Simulation summary

tetragonal Rb₂EuMgSb₂ (No. 115), recoil-free γ-ray resonance absorption by antimony-121
functional: r2SCAN+rVV10
isomer shift (IS) at the Sb site relative to InSb: 0.94 mm/s
Sb quadrupole coupling constant: 9.38 mm/s
EFG tensor eigenvalue V_zz for Sb: -21.4 ×10²¹ V/m²
electric field gradient asymmetry η at the antimony nucleus: 0.68

tetragonal Ti₃Ni₁₂Sb (No. 123), recoil-free γ-ray resonance absorption by antimony-121
functional: r²SCAN
isomer shift (IS) at the Sb site relative to InSb: 3.08 mm/s
Sb quadrupole coupling constant: -1.84 mm/s
EFG tensor eigenvalue V_zz for Sb: 4.19 ×10²¹ V/m²
electric field gradient asymmetry η at the antimony nucleus: 0.00

orthorhombic K₂SrCdBiSb (No. 26), recoil-free γ-ray resonance absorption by antimony-121
functional: r2SCAN+rVV10
isomer shift (IS) at the Sb site relative to InSb: 0.82 mm/s
Sb quadrupole coupling constant: 8.30 mm/s
EFG tensor eigenvalue V_zz for Sb: -18.9 ×10²¹ V/m²
electric field gradient asymmetry η at the antimony nucleus: 0.82

Rb2PbSbH (P21/m), 121Sb Mössbauer spectrum
functional: r2SCAN+rVV10
isomer shift (IS) at the Sb site relative to InSb: -0.24 mm/s
Sb quadrupole coupling constant: 8.64 mm/s
EFG tensor eigenvalue V_zz for Sb: -19.7 ×10²¹ V/m²
electric field gradient asymmetry η at the antimony nucleus: 0.32

cubic TlRa₂SbO₆ (No. 225), recoil-free γ-ray resonance absorption by antimony-121
functional: r²SCAN
isomer shift (IS) at the Sb site relative to InSb: 7.67 mm/s
Sb quadrupole coupling constant: 0.00 mm/s

orthorhombic SbAsSe₃ (No. 62), recoil-free γ-ray resonance absorption by antimony-121
functional: r2SCAN+rVV10
isomer shift (IS) at the Sb site relative to InSb: -5.79 mm/s
Sb quadrupole coupling constant: 7.81 mm/s
EFG tensor eigenvalue V_zz for Sb: -17.8 ×10²¹ V/m²
electric field gradient asymmetry η at the antimony nucleus: 0.19

tetragonal Ba₅Pd₂Sb (No. 140), recoil-free γ-ray resonance absorption by antimony-121
functional: r²SCAN
isomer shift (IS) at the Sb site relative to InSb: 1.13 mm/s
Sb quadrupole coupling constant: -0.59 mm/s
EFG tensor eigenvalue V_zz for Sb: 1.35 ×10²¹ V/m²
electric field gradient asymmetry η at the antimony nucleus: 0.00

ZnSbF6 (R-3), 121Sb Mössbauer spectrum
functional: r²SCAN
isomer shift (IS) at the Sb site relative to InSb: -2.67 mm/s
Sb quadrupole coupling constant: 0.38 mm/s
EFG tensor eigenvalue V_zz for Sb: -0.86 ×10²¹ V/m²
electric field gradient asymmetry η at the antimony nucleus: 0.00

monoclinic Bi₂SbS₄I (No. 12), recoil-free γ-ray resonance absorption by antimony-121
functional: r2SCAN+rVV10
isomer shift (IS) at the Sb site relative to InSb: -8.64 mm/s
Sb quadrupole coupling constant: 1.96 mm/s
EFG tensor eigenvalue V_zz for Sb: -4.46 ×10²¹ V/m²
electric field gradient asymmetry η at the antimony nucleus: 0.39

La2SnSb (Cmcm), 121Sb Mössbauer spectrum
functional: r2SCAN+rVV10
isomer shift (IS) at the Sb site relative to InSb: 1.05 mm/s
Sb quadrupole coupling constant: 1.52 mm/s
EFG tensor eigenvalue V_zz for Sb: -3.48 ×10²¹ V/m²
electric field gradient asymmetry η at the antimony nucleus: 0.03

rhombohedral Mg₂Pd₄CuSb (No. 166), recoil-free γ-ray resonance absorption by antimony-121
functional: r²SCAN
isomer shift (IS) at the Sb site relative to InSb: 2.04 mm/s
Sb quadrupole coupling constant: 0.11 mm/s

cubic CaCo₄Sb₁₂ (No. 204), recoil-free γ-ray resonance absorption by antimony-121
functional: r²SCAN
isomer shift (IS) at the Sb site relative to InSb: -0.91 mm/s
Sb quadrupole coupling constant: 6.55 mm/s
EFG tensor eigenvalue V_zz for Sb: -14.9 ×10²¹ V/m²
electric field gradient asymmetry η at the antimony nucleus: 0.46

monoclinic Bi₃Sb₂Te₂ (No. 12), recoil-free γ-ray resonance absorption by antimony-121
functional: r2SCAN+rVV10
isomer shift (IS) at the Sb site relative to InSb: -1.57 mm/s
Sb quadrupole coupling constant: -5.28 mm/s
EFG tensor eigenvalue V_zz for Sb: 12.0 ×10²¹ V/m²
electric field gradient asymmetry η at the antimony nucleus: 0.38

hexagonal Lu₆MoSb₂ (No. 189), recoil-free γ-ray resonance absorption by antimony-121
functional: r2SCAN+rVV10
isomer shift (IS) at the Sb site relative to InSb: 1.84 mm/s
Sb quadrupole coupling constant: -0.02 mm/s
EFG tensor eigenvalue V_zz for Sb: 0.044 ×10²¹ V/m²
electric field gradient asymmetry η at the antimony nucleus: 0.00

tetragonal Rb₂Ca₂SbP (No. 99), recoil-free γ-ray resonance absorption by antimony-121
functional: r2SCAN+rVV10
isomer shift (IS) at the Sb site relative to InSb: 1.41 mm/s
Sb quadrupole coupling constant: -3.17 mm/s
EFG tensor eigenvalue V_zz for Sb: 7.22 ×10²¹ V/m²
electric field gradient asymmetry η at the antimony nucleus: 0.00

tetragonal ordered GaSb₀.₅P₀.₅ (No. 115), recoil-free γ-ray resonance absorption by antimony-121
functional: r2SCAN+rVV10
isomer shift (IS) at the Sb site relative to InSb: 1.10 mm/s
Sb quadrupole coupling constant: -2.05 mm/s
EFG tensor eigenvalue V_zz for Sb: 4.67 ×10²¹ V/m²
electric field gradient asymmetry η at the antimony nucleus: 0.00